Simulation summary

crystal	system	theory	remark	¹¹⁵In hyperfine tensor average (A_xx + A_yy + A_zz)/3 [MHz]	¹¹⁵In A-tensor principal value (smallest by absolute value) [MHz]	A_mid(¹¹⁵In) (hyperfine principal value of intermediate magnitude) [MHz]	¹¹⁵In hyperfine interaction along the principal axis of strongest coupling [MHz]
In-Zn-O in the amorphous phase (In:Zn at. ratio 1:1)	In atom (neighbours O at 2.08, 2.12, 2.19, 2.21, 2.37 and 2.61 Å; nearest metal Zn at 2.96 Å; 5.15 Å from the defect) at an O vacancy (charge +1; the missing O was bonded to 3 In and 1 Zn; nearest metals In at 2.1 Å, In at 2.5 Å, Zn at 2.6 Å, In at 2.9 Å and Zn at 3.4 Å)	HSE06 on r²SCAN geometries	not checked against measurements; a learned potential made the glass; it may ionize in a larger cell; this method's Ga and In couplings were 30 to 70% too small in two measured radicals; the isotropic part lacks core polarization; this form is never the stable one in HSE06	194	188	189	204
a-InGaZnO (In:Ga:Zn = 1:4:1)	In atom (neighbours O at 2.00, 2.06, 2.07, 2.19 and 2.64 Å; nearest metal Ga at 3.27 Å; 4.62 Å from the defect) at an O vacancy holding two H (charge +1; as H2; the missing O was bonded to 1 In and 2 Ga; nearest metals Ga at 2.1 Å, In at 2.5 Å, Ga at 2.6 Å, Ga at 2.9 Å and Ga at 3.4 Å)	LAK on r²SCAN geometries	not checked against measurements; a learned potential made the glass; the isotropic part lacks core polarization; this form is never the stable one in HSE06	76.0	74.0	75.0	79.0
amorphous InGaZnO4 of low density (5.24 g/cm³)	In atom (neighbours O at 2.10, 2.10, 2.16 and 2.60 Å; nearest metal Zn at 2.91 Å; 2.24 Å from the defect) with the most spin in its sphere at an O vacancy (charge +1; the missing O was bonded to 1 In and 2 Zn; nearest metals Zn at 1.7 Å, In at 2.2 Å, Zn at 2.3 Å, Zn at 3.7 Å and In at 4.0 Å)	LAK on r²SCAN geometries	not checked against measurements; a learned potential made the glass; the isotropic part lacks core polarization; this form is never the stable one in HSE06	2903	2814	2816	3080
a-InGaZnO (In:Ga:Zn = 2:1:2)	In atom (neighbours O at 2.02, 2.03, 2.14 and 2.22 Å; nearest metal Zn at 2.97 Å; 2.06 Å from the defect) at an O vacancy (charge +1; the missing O was bonded to 1 In, 1 Ga and 1 Zn; nearest metals Ga at 1.7 Å, Zn at 1.9 Å, In at 2.1 Å, Zn at 3.3 Å and In at 3.4 Å)	LAK on r²SCAN geometries	not checked against measurements; a learned potential made the glass; the isotropic part lacks core polarization; this form is never the stable one in HSE06	471	434	435	544
a-InGaZnO (In:Ga:Zn = 3:2:1)	In atom (neighbours O at 2.06, 2.10, 2.12, 2.18, 2.28 and 2.43 Å; nearest metal Ga at 3.15 Å; 4.6 Å from the defect) at an O vacancy (charge +1; the missing O was bonded to 1 In and 2 Ga; nearest metals In at 2.1 Å, Ga at 2.2 Å, Ga at 2.4 Å, Ga at 3.2 Å and In at 3.8 Å)	r2SCAN meta-GGA	not checked against measurements; a learned potential made the glass; this method's Ga and In couplings were 30 to 70% too small in two measured radicals; the isotropic part lacks core polarization; this form is never the stable one in HSE06	55.3	53.4	53.7	58.9
a-InGaZnO (In:Ga:Zn = 5:1:6)	In atom (neighbours O at 2.18, 2.19, 2.21, 2.24 and 2.26 Å; nearest metal Zn at 3.16 Å; 4.48 Å from the defect) at interstitial H (charge 0; as H on metal; nearest metals Zn at 1.8 Å, Zn at 1.8 Å, Zn at 1.8 Å, In at 2.9 Å and Zn at 3.3 Å)	LAK on r²SCAN geometries	a learned potential made the glass; the structure isn't a minimum in HSE06; the isotropic part lacks core polarization; this form is never the stable one in HSE06	-54.3	-52.2	-55.1	-55.6
In-Zn-O in the amorphous phase (In:Zn at. ratio 1:3)	In atom (neighbours O at 2.08, 2.13 and 2.13 Å; nearest metal Zn at 2.78 Å; 2.13 Å from the defect) with the most spin in its sphere at an O vacancy holding one H (charge 0; as H on metal; the missing O was bonded to 2 In and 2 Zn; nearest metals Zn at 2.0 Å, In at 2.1 Å, In at 2.4 Å, Zn at 3.0 Å and Zn at 3.1 Å)	HSE06 on r²SCAN geometries	not checked against measurements; a learned potential made the glass; this method's Ga and In couplings were 30 to 70% too small in two measured radicals; the isotropic part lacks core polarization; this form is never the stable one in HSE06	4742	4634	4640	4953
In-Ga-O in the amorphous phase (In:Ga at. ratio 1:5)	In atom (neighbours O at 2.08, 2.12, 2.14, 2.23 and 2.25 Å; nearest metal Ga at 3.09 Å; 5.1 Å from the defect) at an O vacancy (charge +1; the missing O was bonded to 3 Ga; nearest metals Ga at 1.8 Å, Ga at 2.2 Å, Ga at 2.2 Å, Ga at 2.7 Å and Ga at 3.4 Å)	HSE06 on r²SCAN geometries	not checked against measurements; a learned potential made the glass; this method's Ga and In couplings were 30 to 70% too small in two measured radicals; the isotropic part lacks core polarization; this form is never the stable one in HSE06	70.1	68.5	68.7	72.9
In-Zn-O in the amorphous phase (In:Zn at. ratio 5:1)	In atom (neighbours O at 2.03, 2.04, 2.15 and 2.17 Å; nearest metal In at 3.07 Å; 2.57 Å from the defect) at an O vacancy (charge +1; the missing O was bonded to 2 In and 1 Zn; nearest metals In at 1.6 Å, Zn at 2.1 Å, In at 2.5 Å, In at 2.6 Å and Zn at 2.7 Å)	r2SCAN meta-GGA	not checked against measurements; a learned potential made the glass; it may ionize in a larger cell; this method's Ga and In couplings were 30 to 70% too small in two measured radicals; the isotropic part lacks core polarization; this form is never the stable one in HSE06	387	370	376	415
In-Ga-O in the amorphous phase (In:Ga at. ratio 1:2)	In atom (neighbours O at 2.07, 2.15, 2.19, 2.20, 2.32 and 2.45 Å; nearest metal Ga at 3.00 Å; 4.17 Å from the defect) at an O vacancy (charge +1; the missing O was bonded to 1 In and 3 Ga; nearest metals Ga at 2.1 Å, In at 2.1 Å, Ga at 2.2 Å, Ga at 2.4 Å and Ga at 3.2 Å)	r2SCAN meta-GGA	not checked against measurements; a learned potential made the glass; it may ionize in a larger cell; this method's Ga and In couplings were 30 to 70% too small in two measured radicals; the isotropic part lacks core polarization; this form is never the stable one in HSE06	94.3	92.5	92.8	97.6
a-InGaZnO (In:Ga:Zn = 4:2:3)	In atom (neighbours O at 2.09, 2.11, 2.16, 2.18 and 2.20 Å; nearest metal In at 3.22 Å; 4.87 Å from the defect) at an O vacancy (charge +1; the missing O was bonded to 3 In; nearest metals In at 1.9 Å, In at 2.2 Å, In at 2.3 Å, Ga at 3.0 Å and Zn at 3.1 Å)	r2SCAN meta-GGA	not checked against measurements; a learned potential made the glass; it may ionize in a larger cell; this method's Ga and In couplings were 30 to 70% too small in two measured radicals; the isotropic part lacks core polarization; this form is never the stable one in HSE06	129	125	126	136
In-Ga-O in the amorphous phase (In:Ga at. ratio 1:1)	In atom (neighbours O at 2.01, 2.11, 2.12, 2.20 and 2.57 Å; H at 2.21 Å; nearest metal In at 3.36 Å; 2.21 Å from the defect) at an O vacancy holding two H (charge +1; as H2; the missing O was bonded to 3 Ga; nearest metals Ga at 1.8 Å, Ga at 2.2 Å, Ga at 2.3 Å, Ga at 3.3 Å and In at 3.4 Å)	r2SCAN meta-GGA	not checked against measurements; a learned potential made the glass; it may ionize in a larger cell; this method's Ga and In couplings were 30 to 70% too small in two measured radicals; the isotropic part lacks core polarization; this form is never the stable one in HSE06	1263	1228	1231	1329
a-InGaZnO (In:Ga:Zn = 2:1:1)	In atom (neighbours O at 2.13, 2.15, 2.21, 2.23, 2.27 and 2.37 Å; nearest metal Zn at 3.08 Å; 4.11 Å from the defect) at an O vacancy (charge +1; the missing O was bonded to 1 In, 1 Ga and 1 Zn; nearest metals Ga at 1.7 Å, In at 1.9 Å, Zn at 2.0 Å, Ga at 3.2 Å and Zn at 3.5 Å)	r2SCAN meta-GGA	not checked against measurements; a learned potential made the glass; this method's Ga and In couplings were 30 to 70% too small in two measured radicals; the isotropic part lacks core polarization; this form is never the stable one in HSE06	52.8	51.9	52.1	54.6
non-crystalline In₂O₃	In atom (neighbours O at 2.12, 2.14, 2.18, 2.21, 2.22 and 2.29 Å; nearest metal In at 3.00 Å; 4.63 Å from the defect) at an O vacancy holding one H (charge 0; as H on metal; the missing O was bonded to 3 In; nearest metals In at 1.6 Å, In at 2.1 Å, In at 2.4 Å, In at 3.1 Å and In at 3.8 Å)	HSE06 on r²SCAN geometries	not checked against measurements; a learned potential made the glass; this method's Ga and In couplings were 30 to 70% too small in two measured radicals; the isotropic part lacks core polarization; this form is never the stable one in HSE06	85.0	80.0	81.0	95.0
In-Zn-O in the amorphous phase (In:Zn at. ratio 1:5)	In atom (neighbours O at 2.09, 2.13, 2.16, 2.18 and 2.21 Å; nearest metal Zn at 2.97 Å; 4.91 Å from the defect) at an O vacancy (charge +1; the missing O was bonded to 1 In and 4 Zn; nearest metals Zn at 2.0 Å, Zn at 2.0 Å, Zn at 2.0 Å, In at 2.5 Å and Zn at 2.7 Å)	LAK on r²SCAN geometries	not checked against measurements; a learned potential made the glass; it may ionize in a larger cell; the isotropic part lacks core polarization; this form is never the stable one in HSE06	44.0	43.2	43.5	45.4
amorphous In-Ga-Zn oxide (In:Ga:Zn = 1:1:2)	In atom (neighbours O at 2.12, 2.13, 2.17, 2.27 and 2.34 Å; nearest metal Ga at 3.02 Å; 2.17 Å from the defect) with the most spin in its sphere at an O vacancy (charge +1; the missing O was bonded to 2 In and 2 Zn; nearest metals Zn at 1.8 Å, In at 2.2 Å, In at 2.5 Å, Zn at 2.6 Å and Ga at 3.3 Å)	HSE06 on r²SCAN geometries	not checked against measurements; a learned potential made the glass; this method's Ga and In couplings were 30 to 70% too small in two measured radicals; the isotropic part lacks core polarization; this form is never the stable one in HSE06	1399	1345	1346	1507
a-InGaZnO (In:Ga:Zn = 1:1:4)	In atom (neighbours O at 2.13, 2.14, 2.18, 2.25, 2.30 and 2.64 Å; nearest metal Zn at 2.88 Å; 4.76 Å from the defect) at an O vacancy (charge +1; the missing O was bonded to 1 Ga and 2 Zn; nearest metals Zn at 1.8 Å, Ga at 1.9 Å, Zn at 2.3 Å, Zn at 3.5 Å and Zn at 3.6 Å)	LAK on r²SCAN geometries	not checked against measurements; a learned potential made the glass; the isotropic part lacks core polarization; this form is never the stable one in HSE06	21.2	20.1	20.4	23.1
a-InGaZnO (In:Ga:Zn = 2:2:1)	In atom (neighbours O at 2.07, 2.10, 2.13 and 2.13 Å; H at 2.27 Å; nearest metal In at 3.22 Å; 2.27 Å from the defect) at interstitial H (charge 0; as H on metal; nearest metals In at 2.3 Å, Ga at 2.3 Å, In at 2.4 Å, Ga at 2.4 Å and Ga at 2.9 Å)	r2SCAN meta-GGA	a learned potential made the glass; this method's Ga and In couplings were 30 to 70% too small in two measured radicals; the isotropic part lacks core polarization; this form is never the stable one in HSE06	-184	-172	-188	-192
a-InGaZnO (In:Ga:Zn = 2:3:1)	In atom (neighbours O at 2.09, 2.11, 2.12, 2.22 and 2.29 Å; nearest metal Ga at 3.13 Å; 5.04 Å from the defect) at an O vacancy holding one H (charge 0; as H on metal; the missing O was bonded to 1 In and 2 Ga; nearest metals Ga at 1.9 Å, In at 1.9 Å, Ga at 2.1 Å, Ga at 3.1 Å and Ga at 3.6 Å)	HSE06 on r²SCAN geometries	not checked against measurements; a learned potential made the glass; this method's Ga and In couplings were 30 to 70% too small in two measured radicals; the isotropic part lacks core polarization; this form is never the stable one in HSE06	43.3	41.8	42.2	45.8
amorphous In-Ga-Zn oxide (In:Ga:Zn = 1:3:6)	In atom (neighbours O at 2.11, 2.13, 2.14, 2.15 and 2.24 Å; nearest metal Zn at 3.23 Å; 5.23 Å from the defect) at an O vacancy (charge +1; the missing O was bonded to 2 Ga and 2 Zn; nearest metals Ga at 1.9 Å, Zn at 2.4 Å, Zn at 2.4 Å, Ga at 2.7 Å and Ga at 3.5 Å)	HSE06 on r²SCAN geometries	not checked against measurements; a learned potential made the glass; this method's Ga and In couplings were 30 to 70% too small in two measured radicals; the isotropic part lacks core polarization; this form is never the stable one in HSE06	21.8	20.9	21.1	23.4
In-Ga-O in the amorphous phase (In:Ga at. ratio 3:1)	In atom (neighbours O at 2.15, 2.22, 2.25, 2.26, 2.28 and 2.31 Å; nearest metal In at 3.31 Å; 4.7 Å from the defect) at an O vacancy (charge +1; the missing O was bonded to 3 In and 1 Ga; nearest metals Ga at 1.9 Å, In at 2.1 Å, In at 2.4 Å, In at 2.5 Å and In at 3.7 Å)	HSE06 on r²SCAN geometries	not checked against measurements; a learned potential made the glass; this method's Ga and In couplings were 30 to 70% too small in two measured radicals; the isotropic part lacks core polarization; this form is never the stable one in HSE06	100	95.0	95.0	108
a-InGaZnO (In:Ga:Zn = 4:1:1)	In atom (neighbours O at 2.10, 2.16, 2.18, 2.21 and 2.48 Å; nearest metal Zn at 3.11 Å; 5.29 Å from the defect) at an O vacancy holding one H (charge 0; as H on metal; the missing O was bonded to 2 In, 1 Ga and 1 Zn; nearest metals Zn at 2.0 Å, In at 2.3 Å, In at 2.3 Å, Ga at 2.3 Å and Ga at 3.3 Å)	r2SCAN meta-GGA	not checked against measurements; a learned potential made the glass; it may ionize in a larger cell; this method's Ga and In couplings were 30 to 70% too small in two measured radicals; the isotropic part lacks core polarization; this form is never the stable one in HSE06	1016	984	987	1076
a-InGaZnO (In:Ga:Zn = 1:2:1)	In atom (neighbours O at 2.03, 2.13, 2.13 and 2.22 Å; nearest metal Ga at 2.93 Å; 2.25 Å from the defect) at an O vacancy (charge +1; the missing O was bonded to 2 In and 1 Ga; nearest metals Ga at 1.9 Å, In at 2.2 Å, In at 2.3 Å, Zn at 2.9 Å and In at 3.7 Å)	LAK on r²SCAN geometries	not checked against measurements; a learned potential made the glass; the isotropic part lacks core polarization; this form is never the stable one in HSE06	409	385	387	454
a-InGaZnO (In:Ga:Zn = 1:3:2)	In atom (neighbours O at 2.09, 2.14, 2.16, 2.17 and 2.26 Å; nearest metal Zn at 3.03 Å; 5.8 Å from the defect) at an O vacancy holding one H (charge 0; as H on metal; the missing O was bonded to 2 Ga and 1 Zn; nearest metals Ga at 1.7 Å, Zn at 2.0 Å, Ga at 2.8 Å, Ga at 3.3 Å and Ga at 3.3 Å)	HSE06 on r²SCAN geometries	not checked against measurements; a learned potential made the glass; it may ionize in a larger cell; this method's Ga and In couplings were 30 to 70% too small in two measured radicals; the isotropic part lacks core polarization; this form is never the stable one in HSE06	54.7	54.1	54.6	55.5
In-Zn-O in the amorphous phase (In:Zn at. ratio 2:1)	In atom (neighbours O at 2.04, 2.10, 2.12, 2.21 and 2.24 Å; nearest metal In at 3.21 Å; 3.35 Å from the defect) at an O vacancy holding two H (charge +1; as two H on metals; the missing O was bonded to 3 In and 1 Zn; nearest metals In at 2.2 Å, In at 2.2 Å, In at 2.5 Å, Zn at 2.6 Å and In at 3.3 Å)	HSE06 on r²SCAN geometries	a learned potential made the glass; the structure isn't a minimum in HSE06; this method's Ga and In couplings were 30 to 70% too small in two measured radicals; the isotropic part lacks core polarization; this form is never the stable one in HSE06	-16.1	-6.5	-20.6	-21.0